Calculated properties

intermetallic TaNiPdAu [F222] by HSE06 hybrid DFT => bulk modulus 223 GPa
intermetallic Nb5Cr4Fe [P4/mmm], (101) surface, 9.0 Å film by optB88-vdW => work function 3.53 eV
CaSn3S4 (calcium tin sulfide) [Cmmm], S-site Br (BrS) (next to 2 Ca and 4 Sn), 1 in 16 by HSE06 hybrid DFT (remark: doubtful: it includes the strain energy of another functional's geometry) => ΔE_sub 0.61 eV
Ti5FeN6 (titanium iron nitride) [C2/m], (010) surface, 4.5 Å film by DFT (PBEsol) (remark: not the ground state) => density of states N(E) averaged over approximately EF ± 0.2 eV 0.573 states/eV per atom, degree of spin polarisation around EF 21.19 %, max. atomic spin moment ms 2.108 Bohr magnetons
intermetallic Ta2MoPd [P4/mmm] by DFT (PBEsol) => frequency of the lowest Γ-point optical mode (negative values denote imaginary frequencies) 104.0 cm⁻¹
Y4IrSi7 (yttrium iridium silicide) [P-6m2], middle pair by r2SCAN+rVV10 (remark: doubtful) => density of states N(E) averaged over approximately EF ± 0.4 eV 0.335 states/eV per atom
Cu1 Mg1 S1 Te1 [Cc] by SevenNet-0 (machine-learned potential) (remark: doubtful: it relaxed to a cell whose proportions differ from the given one's by over 8%) => ΔHf -0.57 eV atom⁻¹
Se5 Te1 Zn6 [C2] by r2SCAN meta-GGA => cell volume per atom 21.5 Å^3/atom
TaSnS4 (tantalum tin sulfide) [C2/m] by rVV10 => density of states N(E) averaged over approximately EF ± 0.4 eV 0.327 states/eV per atom
intermetallic NbNiSn [F-43m], (110) surface, 12.6 Å film by HSE06 hybrid DFT => theoretical band-gap energy 0.00 eV
Mo5 Se8 Te2, neutral Se monovacancy (VSe) (site 7 of 8) in a sheet, 30-atom cell by DFT (PBEsol) => ionization potential 5.17 eV
Cl2 Nb1 Se2 [P-1] by rev-vdW-DF2 (remark: doubtful) => hole conductivity effective mass (directional harmonic mean) 2.239 m_e
Co5Ni [P-62m] by HSE06 hybrid DFT => theoretical band-gap energy 0.00 eV
Cd2 Se1 Te1 [Cm], Te-site As (AsTe) (site 3 of 4), 25% As by r2SCAN meta-GGA => theoretical largest energy gap near the Fermi level 0.506 eV, theoretical energy gap between occupied and unoccupied states 0.000 eV
Hg4 S1 Se1 Te8 Zn6 [Cm] by DFT (PBEsol) => ΔHf -0.30 eV atom⁻¹
Hf1 Se4 Te1 [C2/m], ultrathin sheet, 3 layers by r2SCAN+D3(BJ) => ionization potential 5.60 eV
Sn7Ge6Si3 [P3m1] by HISS => density of states N(E) averaged over approximately EF ± 0.4 eV 0.083 states/eV per atom
intermetallic Ir5CoAl4 [P4/mmm], (110) surface, 6.3 Å film by PET-OMat-S (machine-learned potential) => γ_surf 1.96 J m-2
Co1 F6 Li1 Mg1 Na1 [R3] by r2SCAN meta-GGA => Voigt–Reuss–Hill shear modulus 37.27 GPa, modulus of elasticity (Hill average) 96.83 GPa, C11 128.8 GPa, C12 55.83 GPa, C13 57.52 GPa, C33 123.6 GPa
intermetallic SrMg2Rh [R3m], (11-20) surface, 11.5 Å film by HISS => work function 3.08 eV
La5Ru2Sn [Fmmm], Y substituting for La (4-fold site), 1 in 20 by r2SCAN meta-GGA => density of states N(E) averaged over approximately EF ± 0.4 eV 0.842 states/eV per atom
intermetallic Ir2Co2NiAl5 [P2/m], (110) surface, 5.3 Å film by PBEsol+DMFT => largest paramagnetic-state d-shell local moment at long times 0.537 Bohr magnetons, largest instantaneous d-electron local moment 1.436 Bohr magnetons, quasiparticle mass enhancement factor m*/mb 1.495
intermetallic NiCuAl2 [Fm-3m], (110) surface, 10.3 Å film by r2SCAN meta-GGA => work function 4.71 eV
Nb4CuGaC2 (niobium copper gallium carbide) [P-6m2], (11-20) surface, 7.8 Å film by r2SCAN meta-GGA => work function 3.64 eV
BaPdO3 [C2/m], (100) surface, 9.7 Å film by r2SCAN+SOC => γ_surf 0.51 J m-2
MnP-type WP [Pnma], (110) surface, 7.0 Å film by HSE06 hybrid DFT (remark: doubtful: it includes the strain energy of another functional's geometry) => γ_surf 2.51 J m-2
SrLa2ZrO6 (strontium lanthanum zirconium oxide) [R3], Zr-site Ta (TaZr), 1 in 4 by MS1 => theoretical largest energy gap near the Fermi level 3.970 eV, theoretical energy gap between occupied and unoccupied states 0.678 eV
Sc2Rh5CuB2 [P4/mbm], neutral Sc-on-Rh antisite (4-fold site), 40-atom cell by r2SCAN meta-GGA => density of states N(E) averaged over approximately EF ± 0.4 eV 0.440 states/eV per atom
intermetallic CoNi2Cu [I4/mmm] by DFT (PBEsol) => cell volume per atom 10.6 Å^3/atom
GdOs2Si2 (gadolinium osmium silicide) [I4/mmm], Os-site Au (AuOs), 1 in 10 by HSE06 hybrid DFT => density of states N(E) averaged over approximately EF ± 0.4 eV 0.330 states/eV per atom, degree of spin polarisation around EF -4.22 %, net μ_spin per cell 35.87 Bohr magnetons, max. atomic spin moment ms 7.121 Bohr magnetons
A15 V3Au [Pm-3n] by MS-PBEl => density of states N(E) averaged over approximately EF ± 0.4 eV 1.332 states/eV per atom
Ba2WInO6 (barium tungsten indium oxide) [Fm-3m], Ba-site La (LaBa), 1 in 8 by DFT-LDA (remark: doubtful: the average over energy may be far from the value at the Fermi level itself, and can even change the other way) => density of states N(E) averaged over approximately EF ± 0.4 eV 0.581 states/eV per atom